Simulation summary

Q: What does DFT-HSE06 give for InAl3P3N in P3m1?
A: The formation energy is -0.50 eV/atom.

Q: What does mBEEF give for Ba3BeN2Se in P4/mmm, No. 123?
A: The formation energy is -1.07 eV/atom.

Q: What does SevenNet-0 (machine-learned potential) give for Zr3Ti3SiAs2 in P-62m, No. 189?
A: The formation energy is -0.92 eV/atom.

Task: estimate the PET-OMAD-S (machine-learned potential) result for Ge2CN4 in Aea2.
Answer: formation energy -0.02 eV/atom

Task: estimate the BEEF-vdW result for LaLuPt2 in Amm2.
Answer: formation energy -1.19 eV/atom

Q: What does PET-MAD-S 1.6+D3(BJ) (machine-learned potential) give for LiClF2 in C2/m, No. 12?
A: The formation energy is -1.76 eV/atom.

Q: What does SevenNet-l3i5 (machine-learned potential) give for VTaC in R3m?
A: The formation energy is -0.46 eV/atom.

Q: What does DFT-HSE06 give for chalcopyrite MgGeAs2?
A: The formation energy is -0.35 eV/atom.

Task: estimate the DFT-PBEsol result for Pd2InSn in P4/mmm, No. 123.
Answer: formation energy -0.48 eV/atom

Task: estimate the DFT-PBEsol result for Hf3TiSe8 in C2/m, No. 12.
Answer: formation energy -1.13 eV/atom

Task: estimate the DFT-HSE06 result for Mg3Hf2Ru in P4/mmm, No. 123 (remark: doubtful: it includes the strain energy of another functional's geometry).
Answer: formation energy -0.19 eV/atom

Q: What does DFT-r2SCAN give for CaYPS in R3m, No. 160?
A: The formation energy is -2.09 eV/atom.

Task: estimate the DFT-HSE06 result for Mg2Cd2Zn2Se3S3 in P1, No. 1.
Answer: formation energy -1.05 eV/atom

Q: What does SevenNet-l3i5 (machine-learned potential) give for Mg4Sc4ZnCu in Cmmm, No. 65 (remark: doubtful: it relaxed to a cell whose proportions differ from the given one's by over 8%)?
A: The formation energy is -0.15 eV/atom.

Q: What does r2SCAN+D3(BJ) give for CsKLuInCl6 in R3, No. 146 (remark: doubtful: it includes the strain energy of another functional's geometry)?
A: The formation energy is -2.20 eV/atom.

Task: estimate the SevenNet-0 (machine-learned potential) result for Ba2PdCu in R3m, No. 160.
Answer: formation energy -0.42 eV/atom

Q: What does DFT-PBEsol give for Sc4As3Se in Cmmm, No. 65?
A: The formation energy is -1.53 eV/atom.

Task: estimate the BEEF-vdW result for CaMg3Zn in I4mm, No. 107.
Answer: formation energy -0.07 eV/atom

Task: estimate the DFT-r2SCAN result for YCuIn in P63/mmc, No. 194.
Answer: formation energy -0.46 eV/atom

Q: What does N12 give for WPt2Ni in I-4m2, No. 119?
A: The formation energy is -0.20 eV/atom.

Q: What does DFT-r2SCAN give for WCo2GeSi2 in P4mm?
A: The formation energy is 0.05 eV/atom.

Q: What does DFT-PBEsol give for TiMoRu2 in Cmcm, No. 63?
A: The formation energy is -0.28 eV/atom.

Q: What does DFT-r2SCAN give for HfTaNbC3 in P-3m1, No. 164?
A: The formation energy is -0.88 eV/atom.

Q: What does WC give for TiCu2Si in F-43m, No. 216?
A: The formation energy is -0.22 eV/atom.